Computed values

At the r2SCAN+rVV10 with HSE06 band edges level, P3121 AlPO4(0001) on P63/mmc MoSe2(0001) shows a valence band offset of AlPO<sub>4</sub> with respect to MoSe<sub>2</sub> of -3.18 eV and a conduction band offset of AlPO<sub>4</sub> with respect to MoSe<sub>2</sub> of 3.26 eV.
At the r2SCAN+rVV10 with HSE06 band edges level, InSe(0001) (P6<sub>3</sub>/mmc) on top of trigonal La<sub>2</sub>O<sub>3</sub>(0001) shows a valence band offset of InSe with respect to La<sub>2</sub>O<sub>3</sub> of 0.548 eV and a conduction band offset of InSe with respect to La<sub>2</sub>O<sub>3</sub> of -3.60 eV.
According to r2SCAN+rVV10 with HSE06 band edges, CaSc<sub>2</sub>O<sub>4</sub>(001) on top of PbTe(100) has a valence band offset of CaSc<sub>2</sub>O<sub>4</sub> with respect to PbTe of -2.56 eV and a conduction band offset of CaSc<sub>2</sub>O<sub>4</sub> with respect to PbTe of 2.25 eV.
At the HSE06+SOC level, the Ge–GaAs<sub>0.6875</sub>Sb<sub>0.3125</sub> heterointerface grown on Ge(110) shows a valence band offset of Ge with respect to GaAs<sub>0.6875</sub>Sb<sub>0.3125</sub> of 0.121 eV, a calculated band gap E<sub>g</sub> of Ge of 0.716 eV and a calculated band gap E<sub>g</sub> of GaAs<sub>0.6875</sub>Sb<sub>0.3125</sub> of 0.940 eV.
According to r2SCAN+rVV10 with HSE06 band edges, ML MoTe<sub>2</sub> supported on VS<sub>2</sub> (remark: this method failed a lab check: a barrier's change between two contacts, against spectra) has a φ<sub>Bn</sub> of 1.31 eV and a φ<sub>Bp</sub> of 0.0638 eV.
At the HSE06+SOC level, the In<sub>0.25</sub>Ga<sub>0.75</sub>As<sub>0.1875</sub>Sb<sub>0.8125</sub>–In<sub>0.1875</sub>Al<sub>0.8125</sub>As<sub>0.1875</sub>Sb<sub>0.8125</sub> heterointerface grown on GaSb(001) shows a conduction band offset of In<sub>0.1875</sub>Al<sub>0.8125</sub>As<sub>0.1875</sub>Sb<sub>0.8125</sub> with respect to In<sub>0.25</sub>Ga<sub>0.75</sub>As<sub>0.1875</sub>Sb<sub>0.8125</sub> of 0.755 eV, a valence band offset of In<sub>0.25</sub>Ga<sub>0.75</sub>As<sub>0.1875</sub>Sb<sub>0.8125</sub> with respect to In<sub>0.1875</sub>Al<sub>0.8125</sub>As<sub>0.1875</sub>Sb<sub>0.8125</sub> of 0.367 eV, a calculated band gap E<sub>g</sub> of In<sub>0.25</sub>Ga<sub>0.75</sub>As<sub>0.1875</sub>Sb<sub>0.8125</sub> of 0.335 eV and a calculated band gap E<sub>g</sub> of In<sub>0.1875</sub>Al<sub>0.8125</sub>As<sub>0.1875</sub>Sb<sub>0.8125</sub> of 1.46 eV.
At the r2SCAN+rVV10 with HSE06 band edges level, P6/mmm NbAu2(10-10) on P-3m1 MgO2H2(0001) (remark: this method failed a lab check: a barrier's change between two metals on one substrate) shows a φ<sub>Bn</sub> of 1.31 eV and a φ<sub>Bp</sub> of 5.23 eV.
At the r2SCAN+rVV10 with HSE06 band edges level, a PrCd(100)/Cs<sub>2</sub>HgO<sub>2</sub>(001) Schottky contact (remark: this method failed a lab check: a barrier's change between two metals on one substrate; 4f levels left out) shows a φ<sub>Bn</sub> of 1.33 eV and a φ<sub>Bp</sub> of 2.07 eV.
According to r2SCAN+rVV10, a LiBr(110)/BaAgSb(0001) stack has an ideal work of separation of 0.272 J m⁻², a shortest distance across the interface of 3.30 Å and an interface dipole potential of 0.332 eV.
At the r2SCAN+rVV10 with HSE06 band edges level, P42/mnm RuO2(110) on P4mm PbTiO3(100) (remark: this method failed a lab check: a barrier's change between two metals on one substrate) shows a φ<sub>Bn</sub> of 1.58 eV and a φ<sub>Bp</sub> of 1.28 eV.
At the r²SCAN level, V<sub>2</sub>B<sub>3</sub> (space group Cmcm) shows a crystallographic density D<sub>x</sub> of 5.42 g/cm3, a decomposition energy (negative if stable) of 2 meV/atom, a cohesive energy E<sub>c</sub> of 6.43 eV atom⁻¹ and a D(E<sub>F</sub>) of 0.39 per eV per atom.
At the r2SCAN+rVV10 level, P63mc CdS(10-10) on C2/m AlNbO4(001) shows an ideal work of separation of 0.441 J m⁻², a shortest distance across the interface of 2.37 Å and an interface dipole potential of 0.668 eV.